DFT (r2SCAN) gives Zr<sub>2</sub>IrSi<sub>2</sub> (Immm) (remark: doubtful: the average over energy may be far from the value at the Fermi level itself, and can even change the other way) an electronic density of states near the Fermi level (within about 0.2 eV) of 0.521 states/eV per atom.
hybrid DFT (HSE06) predicts that Hf4B2GeZn (P-6m2) (on the lattice of Hf4C2GeZn) has an electronic density of states near the Fermi level (within about 0.2 eV) of 0.387 states/eV per atom.
PET-OMat-S (machine-learned potential) gives UCd2P2O10 (C2/m) a Voigt–Reuss–Hill shear modulus of 34.60 GPa, an E<sub>Hill</sub> of 89.57 GPa, a Poisson's ratio (Voigt–Reuss–Hill average) of 0.294, a polycrystalline longitudinal elastic wave velocity v<sub>l</sub> of 4.831 km/s, a transverse wave speed c<sub>T</sub> in a polycrystalline solid of 2.609 km/s and a Debye temperature from elastic constants of 352.2 K.
hybrid DFT (HSE06) gives Sc<sub>2</sub>MoS (R-3m) (remark: without LO-TO splitting) an ω<sub>max</sub>(Γ) of 330 cm^-1.
hybrid DFT (HSE06) predicts that Zr3TiBi4 (P3m1) has a lowest zone-centre optic mode frequency (negative when imaginary) of 66.74 cm^-1.
evGW@r2SCAN gives AlGaNb<sub>2</sub>O<sub>8</sub> (Cm) (uniaxial strain ∥ [001]: +1%) a calculated bandgap energy of 6.27 eV.
DFT (PBEsol) gives ZrCr<sub>2</sub>AlC<sub>2</sub> (P6<sub>3</sub>/mmc) a calculated bandgap energy of 0.00 eV.
mBEEF gives Fr3CsBrCl3 (Amm2) a median ħω of optical transitions of 11.53 eV.
MS-B86bl gives ScSiSe<sub>3</sub> (Cmc2<sub>1</sub>) (lattice parameters set to ScGeSe<sub>3</sub> values) an electronic density of states near the Fermi level (within about 0.2 eV) of 0.207 states/eV per atom.
TM predicts that V<sub>10</sub>Fe (C2/m) has an electronic density of states near the Fermi level (within about 0.4 eV) of 1.323 states/eV per atom.
DFT (PBEsol) gives Ca<sub>2</sub>MgNi<sub>4</sub>Al<sub>3</sub> (P-4m2) a V/N of 17.0 Å³/atom.
DFT (LDA) gives Cs<sub>2</sub>NaAlI<sub>6</sub> (P-3m1) a CBM effective mass of 0.47 m_e.
PBEsol+DMFT predicts that Ti<sub>4</sub>C<sub>2</sub>PSe (P-6m2) has a maximum dynamically screened moment of a d shell in the paramagnetic state of 0.070 μB, a largest unscreened (instantaneous) d-shell local moment of 1.551 μB and a quasiparticle mass enhancement of 1.113.
DFT (PBEsol) gives In<sub>2</sub>Al<sub>4</sub>P<sub>3</sub>Bi<sub>3</sub> (P3m1) a formation energy of -0.07 eV/atom.
GAM predicts that Ti2W2CoPt3Si8 (C2/m) (at 16 GPa) has a calculated bandgap energy of 0.00 eV.
DFT (PBEsol) gives CuSnBi (R-3m) (3 GPa) a V/N of 22.8 Å³/atom.
PBEsol+DMFT predicts that A15 Ti<sub>3</sub>Ir (uniaxial strain ∥ [110]: +1.5%) has a maximum dynamically screened moment of a d shell in the paramagnetic state of 0.198 μB, a largest unscreened (instantaneous) d-shell local moment of 1.633 μB and a quasiparticle mass enhancement of 1.178.
PET-OMAD-S+D3(BJ) (machine-learned potential) predicts that BiAsTe<sub>3</sub> (C2/m) has a K<sub>0</sub> of 48 GPa.
DFT (PBEsol) predicts that BaZrPd2Sb2 (P-3m1) (+1.5% biaxial strain in the (0001) plane) has a calculated bandgap energy of 0.00 eV.
r2SCAN+D3(BJ) predicts that SnZrSe<sub>2</sub>Te<sub>2</sub> (C2/m) (remark: doubtful: it relaxed to a cell whose proportions differ from the given one's by over 8%) has an electronic density of states near the Fermi level (within about 0.2 eV) of 0.377 states/eV per atom, a Voigt–Reuss–Hill shear modulus of 10.37 GPa, an E<sub>Hill</sub> of 26.86 GPa and a Poisson's ratio (Voigt–Reuss–Hill average) of 0.295.
SevenNet-l3i5 (machine-learned potential) gives hexagonal cadmium sulfide (starting from the wurtzite structure) a relative energy vs. the P3m1 polymorph of 3.55 meV atom⁻¹.
DFT (LDA) predicts that C<sub>6</sub>H<sub>14</sub>N<sub>4</sub>O<sub>6</sub> (P2<sub>1</sub>/c) (+4.5% biaxial strain in (100), no Poisson relaxation) has a calculated min. direct gap of 3.061 eV.
DFT (PBEsol) gives Ba<sub>2</sub>LaCoO<sub>6</sub> (Fm-3m) a formation energy of -2.36 eV/atom.
DFT (r2SCAN) predicts that Sc<sub>6</sub>Al<sub>2</sub>O (Fm-3m) has a Poisson's ratio (Voigt–Reuss–Hill average) of 0.249, a polycrystalline longitudinal elastic wave velocity v<sub>l</sub> of 6.806 km/s, a transverse wave speed c<sub>T</sub> in a polycrystalline solid of 3.935 km/s and a Debye temperature from elastic constants of 485.7 K.